Simulation summary

* Ni₂SrBaO₆ in Fm-3m: PET-OMat-S (machine-learned potential) (remark: doubtful: the cell and its end members may not have kept one structure) energy of mixing from SrNiO3 and BaNiO3 in the Pm-3m structure 11.02 meV/atom